Computed values

A neutral missing O atom in double perovskite Ba2LuNbO6 was studied in r²SCAN, where its change in net spin moment caused by a single vacancy equals 0.00 Bohr magnetons.
A neutral missing O atom in monoclinic Y5W2O12 (space group C2/m, monoclinic) was studied in r²SCAN, where its change in net spin moment caused by a single vacancy equals 0.00 Bohr magnetons.
Within r2SCAN+U, a neutral Mo vacancy in Al2Mo3O12 (space group Pbcn) is found to have a change in net spin moment caused by a single vacancy of 0.00 Bohr magnetons.
A neutral missing N atom in tetragonal LaRuSiN (space group P4/nmm, tetragonal) was studied in r²SCAN, where its change in net spin moment caused by a single vacancy equals 0.00 Bohr magnetons.